DFT results

Sr2ZrPbS6 [#164], at a pressure of 4.5 GPa; DFT (PBE); N(E) within ~0.2 eV of EF: 0.181 states/eV per atom
Au2AgSn2 [#156], at the lattice parameters of Pd2AgSn2; DFT (PBEsol); N(E) within ~0.2 eV of EF: 0.384 states/eV per atom
V2MoRu [#225], at a pressure of 1.5 GPa; DFT (PBEsol); N(E) within ~0.2 eV of EF: 0.522 states/eV per atom
ScNi2Si2 [I4/mmm]; WC; N(E) within ~0.2 eV of EF: 0.683 states/eV per atom
Hf2Nb3CN4 [Immm]; LAK; N(E) within ~0.2 eV of EF: 0.379 states/eV per atom
CrNbCSi [#160], (0001)-plane biaxial strain: +2%, cell clamped out of plane; DFT (PBEsol); N(E) within ~0.2 eV of EF: 0.886 states/eV per atom; avg. Fermi velocity vF: 2.581 10⁵ m/s; degree of spin polarisation around EF: -10.65 %; largest local spin magnetic moment μ_spin: 0.562 μ_B; energy relative to the unstrained structure: 11.88 meV/atom; direction-averaged in-plane stress σip (positive for tension): 7.761 GPa
ordered Cd3As1.5Sb0.5 [#166]; DFT (PBEsol); N(E) within ~0.2 eV of EF: 0.261 states/eV per atom
AuBe [P213]; DFT-LDA; N(E) within ~0.2 eV of EF: 0.227 states/eV per atom
Rb2WCl6 [#225]; r2SCAN meta-GGA; N(E) within ~0.2 eV of EF: 1.246 states/eV per atom; GH: 8.15 GPa; E_VRH: 20.91 GPa; C11: 23.27 GPa; C12: 12.51 GPa; C44: 10.76 GPa
In2NSb [#160]; DFT-LDA; N(E) within ~0.2 eV of EF: 0.333 states/eV per atom
Ru2CoNi [#10], at the lattice parameters of Fe2CoNi; DFT (PBEsol); N(E) within ~0.2 eV of EF: 1.123 states/eV per atom; avg. Fermi velocity vF: 3.845 10⁵ m/s; degree of spin polarisation around EF: -6.54 %; largest local spin magnetic moment μ_spin: 0.721 μ_B
Cr3GaO [#221]; r2SCAN meta-GGA; N(E) within ~0.2 eV of EF: 0.771 states/eV per atom
W2Ti2Si3Ge [#25], (010) biaxial strain, ε = +2%; revPBE; N(E) within ~0.2 eV of EF: 0.466 states/eV per atom; energy relative to the unstrained structure: 8.071 meV/atom; direction-averaged in-plane stress σip (positive for tension): 3.934 GPa
HfTaSe2Te2, 2D sheet; DFT (PBE); N(E) within ~0.2 eV of EF: 0.454 states/eV per atom
WGe2 [#139], (100)-plane biaxial strain: +1%, cell clamped out of plane; PBE+SOC; N(E) within ~0.2 eV of EF: 0.294 states/eV per atom; avg. Fermi velocity vF: 4.541 10⁵ m/s
Sn2PbSi [#25], at the lattice parameters of Sn2GeSi; DFT (PBEsol) (remark: doubtful); N(E) within ~0.2 eV of EF: 0.069 states/eV per atom